Simulation summary

compound & space group & case & method & result \\
\hline
cubic Rb$_3$Bi & - & - & r²SCAN+rVV10 & volume 44.1 Å³ per atom \\
V3Cr4Si2B10 & Cmmm & - & PBE & energy of formation -0.58 eV per atom \\
DyLuS$_2$ & P4/mmm & - & r2SCAN & volume 20.1 Å³ per atom \\
KCN (potassium cyanide) & P4mm & - & r2SCAN & volume 19.9 Å³ per atom \\
BiMgO2Cl & P21/m & (001) surface & r²SCAN+rVV10 & surface energy 0.43 J/m² \\
HfNiAl & P-62m & no spin & PBE & density 9.28 g/cm³; cohesive energy 5.51 eV/atom; states at Fermi level 0.39 per eV per atom \\
LiYCu$_2$As$_2$ & P-3m1 & - & r2SCAN & density 6.29 g/cm³; cohesive energy 4.02 eV/atom; states at Fermi level 0.05 per eV per atom \\
CuBe2GaSe4 & I-42m & - & r²SCANh & theoretical least direct gap 2.80 eV; density 5.01 g/cm³; energy above competing phases 26 meV/atom \\
NiTeO$_4$ & P2$_1$/c & - & r²SCAN linear response & magnon bandwidth by linear response 34 meV; Curie-Weiss temperature by linear response -110 K; magnon speed by linear response 14.6 km/s \\
Sr$_3$Fe$_2$W$_2$O$_{12}$ & R3 & element: Fe & r²SCAN, calibrated & isomer shift of ⁵⁷Fe 0.52 mm/s \\
Li$_5$AuAs$_2$ & Pmma & - & r²SCAN+rVV10 & net moment 0.00 μB per atom \\
Rb$_3$AuC$_4$ & I4/mmm & - & r2SCAN & volume 30.2 Å³ per atom \\
Li$_2$CdGe & R-3m & - & r2SCAN & energy of formation -0.29 eV per atom \\
YCo2C2 & P63/mmc & - & r2SCAN & density 6.86 g/cm³; energy above competing phases 204 meV/atom; cohesive energy 5.87 eV/atom; states at Fermi level 0.65 per eV per atom \\
LaYS$_4$ & P2$_1$ & - & r²SCAN+rVV10 & net moment 0.00 μB per atom \\
CaTiSi$_2$O$_6$ & C2/c & - & r2SCAN & largest atomic moment 1.19 μB; magnetisation 0.00 T; lead of parallel spins over the best other order -54 meV per magnetic atom \\